[HSE06 with spin-orbit coupling] rhombohedral Bi4Mg3 [R-3m]: band gap by HSE06 with spin-orbit coupling = 0.00 eV, inversion energy by HSE06 (negative if inverted) = -1.01 eV, topological band gap by HSE06 = 0.00 eV
[HSE06 with spin-orbit coupling] orthorhombic Sn2S [Imma]: band gap by HSE06 with spin-orbit coupling = 0.35 eV, inversion energy by HSE06 (negative if inverted) = 0.65 eV, topological band gap by HSE06 = 0.00 eV
[HSE06 with spin-orbit coupling] trigonal HgBiSe [P-3m1]: band gap by HSE06 with spin-orbit coupling = 0.04 eV, topological band gap by HSE06 = 0.00 eV
[HSE06 with spin-orbit coupling] tetragonal Bi2SnCa [I-42d]: band gap by HSE06 with spin-orbit coupling = 0.08 eV, inversion energy by HSE06 (negative if inverted) = -0.23 eV, topological band gap by HSE06 = 0.08 eV
[HSE06 with spin-orbit coupling] chalcopyrite SnCdAs2: band gap by HSE06 with spin-orbit coupling = 0.35 eV, inversion energy by HSE06 (negative if inverted) = 0.35 eV